DFT results

Formula & System & Method & Remark & Result \\
\hline
amorphous In-Zn oxide (In:Zn = 2:1) & O atom (bonded to 3 In; 3.36 Å from the defect) at interstitial H (charge -1; as H on metal; nearest metals Zn at 1.6 Å, In at 2.1 Å, In at 3.1 Å, In at 3.6 Å and Zn at 3.6 Å) & r²SCAN & such values missed their lab check; a learned potential made the glass; usually not the lowest form at this charge & ¹⁷O NMR quadrupolar coupling parameter C_Q 5.06 MHz; EFG asymmetry parameter η 0.67 \\
amorphous phase of In-Ga-Zn-O with 2:3:1 cation stoichiometry & O atom (bonded to 1 In and 3 Ga; 2.46 Å from the defect) at interstitial H (charge +1; as a hydroxyl; nearest metals Ga at 2.4 Å, Ga at 2.5 Å, Ga at 2.8 Å, Ga at 2.8 Å and In at 3.2 Å) & HSE06 on r2SCAN geometries & such values missed their lab check; a learned potential made the glass & ¹⁷O NMR quadrupolar coupling parameter C_Q 2.37 MHz \\
amorphous InGaZnO4 of low density (5.24 g/cm³) & O atom (bonded to 1 Ga and 2 Zn; 3.57 Å from the defect) at interstitial H (charge -1; as a hydroxyl; nearest metals Ga at 2.4 Å, Zn at 2.5 Å, Ga at 2.6 Å, Zn at 2.6 Å and Zn at 3.0 Å) & r²SCAN & such values missed their lab check; a learned potential made the glass; metals trap two of the electrons, and in HSE06 such forms are almost never as stable as charge +1; includes a lasting rearrangement of the glass; the sign means little, as η is near 1 & ¹⁷O NMR quadrupolar coupling parameter C_Q 4.45 MHz; EFG asymmetry parameter η 0.97 \\
amorphous phase of In-Ga-Zn-O with 1:3:2 cation stoichiometry & O atom (bonded to 1 In and 2 Ga; 3.80 Å from the defect) at interstitial H (charge -1; as H on metal; nearest metals Zn at 1.6 Å, Ga at 2.2 Å, Zn at 2.7 Å, Ga at 2.9 Å and In at 3.0 Å) & LAK on r2SCAN geometries & such values missed their lab check; a learned potential made the glass; usually not the lowest form at this charge & ¹⁷O NMR quadrupolar coupling parameter C_Q 4.64 MHz \\
amorphous phase of In-Ga-Zn-O with 1:1:2 cation stoichiometry & O atom (bonded to 1 Ga and 3 Zn; 3.19 Å from the defect) at interstitial H (charge -1; as H on metal; nearest metals Zn at 1.7 Å, In at 2.1 Å, Zn at 2.3 Å, Ga at 2.6 Å and In at 3.2 Å) & HSE06 on r2SCAN geometries & such values missed their lab check; a learned potential made the glass; usually not the lowest form at this charge; the sign means little, as η is near 1 & ¹⁷O NMR quadrupolar coupling parameter C_Q -1.66 MHz \\
amorphous phase of In-Ga-Zn-O with 2:1:1 cation stoichiometry & O atom (bonded to 3 In and 1 Zn; 3.78 Å from the defect) at an O vacancy holding one H (charge +1; as H on metal; the missing O was bonded to 1 In, 1 Ga and 1 Zn; nearest metals Ga at 1.8 Å, In at 2.3 Å, Zn at 2.6 Å, Ga at 3.3 Å and Zn at 3.5 Å) & LAK on r2SCAN geometries & such values missed their lab check; a learned potential made the glass & ¹⁷O NMR quadrupolar coupling parameter C_Q -2.87 MHz \\
amorphous In-Ga-Zn oxide (In:Ga:Zn = 4:2:3) & O atom (bonded to 1 In, 1 Ga and 2 Zn; 3.48 Å from the defect) at interstitial H (charge -1; as a hydroxyl; nearest metals In at 2.3 Å, Zn at 2.5 Å, In at 2.6 Å, Zn at 2.8 Å and In at 2.9 Å) & HSE06 on r2SCAN geometries & such values missed their lab check; a learned potential made the glass; metals trap two of the electrons, and in HSE06 such forms are almost never as stable as charge +1; includes a lasting rearrangement of the glass & ¹⁷O NMR quadrupolar coupling parameter C_Q -2.28 MHz \\
amorphous phase of In-Ga-Zn-O with 4:1:1 cation stoichiometry & O atom (bonded to 4 In; 3.21 Å from the defect) at interstitial H (charge +1; as a hydroxyl; nearest metals In at 2.6 Å, In at 2.6 Å, In at 2.7 Å, In at 3.2 Å and In at 3.5 Å) & LAK on r2SCAN geometries & such values missed their lab check; a learned potential made the glass; the structure isn't a minimum in HSE06 & ¹⁷O NMR quadrupolar coupling parameter C_Q -1.67 MHz \\
amorphous phase of In-Ga-Zn-O with 10:1:1 cation stoichiometry & O atom (bonded to 3 In; 3.26 Å from the defect) at interstitial H (charge -1; as a hydroxyl; nearest metals Ga at 2.4 Å, In at 2.8 Å, In at 3.0 Å, In at 3.1 Å and In at 3.1 Å) & r²SCAN & such values missed their lab check; a learned potential made the glass; metals trap two of the electrons, and in HSE06 such forms are almost never as stable as charge +1; includes a lasting rearrangement of the glass & ¹⁷O NMR quadrupolar coupling parameter C_Q 5.79 MHz; EFG asymmetry parameter η 0.30 \\
amorphous In-Ga oxide (In:Ga = 1:1) & O atom (bonded to 2 In and 2 Ga; 3.39 Å from the defect) at an O vacancy holding one H (charge -1; as H on metal; the missing O was bonded to 1 In and 2 Ga; nearest metals In at 1.5 Å, Ga at 1.7 Å, Ga at 2.7 Å, Ga at 3.5 Å and In at 3.7 Å) & r²SCAN & such values missed their lab check; a learned potential made the glass; metals trap two of the electrons, and in HSE06 such forms are almost never as stable as charge +1 & ¹⁷O NMR quadrupolar coupling parameter C_Q 3.42 MHz; EFG asymmetry parameter η 0.64 \\
In-Ga-O in the amorphous phase (In:Ga at. ratio 1:2) & O atom (bonded to 2 In and 1 Ga at 1.86 to 2.21 Å), sample 2, generated by quenching, no defect introduced & LAK on r2SCAN geometries & such values missed their lab check; a learned potential made the glass; the sign means little, as η is near 1 & ¹⁷O NMR quadrupolar coupling parameter C_Q 5.48 MHz \\
amorphous phase of In-Ga-Zn-O with 3:1:2 cation stoichiometry & O atom (bonded to 1 In and 3 Zn at 1.96 to 2.07 Å), sample 5, generated by quenching, no defect introduced & HSE06 on r2SCAN geometries & such values missed their lab check; a learned potential made the glass & ¹⁷O NMR quadrupolar coupling parameter C_Q -3.35 MHz \\
Ga-Zn-O in the amorphous phase (Ga:Zn at. ratio 1:1) & O atom (bonded to 3 Ga and 1 Zn at 1.87 to 2.27 Å), sample 1, generated by quenching, no defect introduced & r2SCAN with semicore states & such values missed their lab check; a learned potential made the glass & ¹⁷O NMR quadrupolar coupling parameter C_Q -1.58 MHz \\
amorphous form of In$_2$O$_3$ & O atom (bonded to 3 In; 3.82 Å from the defect) at an O vacancy holding one H (charge +1; as H on metal; the missing O was bonded to 3 In; nearest metals In at 1.9 Å, In at 2.3 Å, In at 2.4 Å, In at 3.4 Å and In at 4.0 Å) & LAK on r2SCAN geometries & such values missed their lab check; a learned potential made the glass & ¹⁷O NMR quadrupolar coupling parameter C_Q 3.40 MHz \\
In-Zn-O in the amorphous phase (In:Zn at. ratio 1:3) & O atom (bonded to 4 Zn at 1.90 to 2.06 Å), sample 2, generated by quenching, no defect introduced & r²SCAN & such values missed their lab check; a learned potential made the glass & ¹⁷O NMR quadrupolar coupling parameter C_Q 1.49 MHz; EFG asymmetry parameter η 0.81 \\
amorphous phase of In-Ga-Zn-O with 3:1:1 cation stoichiometry & O atom (bonded to 2 In and 1 Zn; to 2 In, 1 Ga and 1 Zn without the defect; 2.18 Å from the defect) at an O vacancy holding one H (charge +1; as H on metal; the missing O was bonded to 2 In, 1 Ga and 1 Zn; nearest metals Ga at 1.9 Å, In at 2.4 Å, In at 2.5 Å, Zn at 2.6 Å and In at 3.4 Å) & r²SCAN & such values missed their lab check; a learned potential made the glass & ¹⁷O NMR quadrupolar coupling parameter C_Q 4.22 MHz; EFG asymmetry parameter η 0.57 \\
amorphous phase of In-Ga-Zn-O with 5:1:3 cation stoichiometry & O atom (bonded to 3 In at 2.06 to 2.17 Å), sample 1, generated by quenching, no defect introduced & r²SCAN & such values missed their lab check; a learned potential made the glass; the sign means little, as η is near 1 & ¹⁷O NMR quadrupolar coupling parameter C_Q 3.44 MHz; EFG asymmetry parameter η 0.93 \\
amorphous phase of In-Ga-Zn-O with 2:2:1 cation stoichiometry & O atom (bonded to 1 In, 2 Ga and 1 Zn; 2.87 Å from the defect) at interstitial H (charge +1; as a hydroxyl; nearest metals In at 2.3 Å, In at 2.6 Å, In at 2.7 Å, In at 2.7 Å and Ga at 3.0 Å) & HSE06 on r2SCAN geometries & such values missed their lab check; a learned potential made the glass; includes a lasting rearrangement of the glass & ¹⁷O NMR quadrupolar coupling parameter C_Q 2.32 MHz \\